Calculated properties

HSE run on interstitial oxygen near the interface between amorphous Al₂O₃ and the underlying amorphous In₃GaZn₂O₈, defect 2.8 Å deep in amorphous In₃GaZn₂O₈ from interface 1, attached to 1 In, 1 O and 1 Zn when its charge is +2, to 1 Al, 2 In and 1 Zn when it is -2 (remark: one site in one model; a metastable level; the glass itself may hold the carrier; its depth differs with its charge; this method missed its lab check; includes rebonding) finished: ε_vert(-1→-2) − E_VBM(a-In₃GaZn₂O₈) = 3.00 eV, lattice relaxation energy following the vertical -1 → -2 transition = 2.26 eV, mass-weighted structural difference between the equilibrium geometries in charge states -1 and -2 = 11.9 amu^½ Å